DFT results

[HSE06] wurtzite AlN [P63mc], C on N's site next to Zr on Al's site, charge -1, spin 1/2, about Cs symmetry, nucleus: N with 4 Al at 1.89 to 1.91 Å, 3.52 Å from the atom with the most spin: ¹⁴N nuclear quadrupole coupling constant = -0.14 MHz, EFG asymmetry (Vxx − Vyy)/Vzz = 0.27, spin density integrated over the atom's Voronoi cell = 0.018 electrons, local s-channel spin population (PAW-sphere projection) = 0.001 electrons, l = 1 component of the spin population in the atom's PAW sphere = 0.001 electrons
[r²SCAN on HSE06 geometries] h-BN [P63/mmc], Be on B's site next to C on B's site, at the measured lattice, charge -1, spin 1/2, about Cs symmetry, nucleus: N with 1 C at 1.40 Å and 2 B at 1.44 to 1.46 Å, 1.4 Å from the atom with the most spin: ¹⁴N nuclear quadrupole coupling constant = 1.98 MHz, spin density integrated over the atom's Voronoi cell = 0.012 electrons
[r²SCAN on HSE06 geometries] β-trisilicon tetranitride [P63/m, hexagonal], nearest-neighbor C_{Si}–Ti_{Si} pair, charge -3, spin 1/2, about C1 symmetry, nucleus: N with 2 Si at 1.67 Å and 1 Ti at 2.04 Å, 2.04 Å from the atom with the most spin: ¹⁴N nuclear quadrupole coupling constant = 1.16 MHz, spin density integrated over the atom's Voronoi cell = 0.015 electrons
[r²SCAN on HSE06 geometries] wurtzite gallium(III) nitride, nearest-neighbor In_{Ga}–Zn_{Ga} pair, charge 0, spin 1/2, about Cs symmetry, nucleus: N with 2 Ga at 1.91 Å, 1 Zn at 1.98 Å and 1 In at 2.12 Å, 3.16 Å from the atom with the most spin: ¹⁴N nuclear quadrupole coupling constant = 0.84 MHz, spin density integrated over the atom's Voronoi cell = 0.126 electrons